Calculated properties

formula  system  functional  Ti-C distance (bond that the reaction breaks) [Å]  Ti-C Mayer bond order (bond that the reaction breaks)  H-I distance (bond that the reaction breaks) [Å]  H-I Mayer bond order (bond that the reaction breaks)  Ti-I distance (bond that the reaction forms) [Å]  Ti-I Mayer bond order (bond that the reaction forms)
transition state of the gas-phase protolysis Ti(CH3)2Cp2 + HI → Ti(CH3)Cp2I + CH4  elementary reaction 1 of 2 in the spin-singlet route  ωB97X-D3(BJ)  2.21  0.89  1.80  0.68  4.07  0.12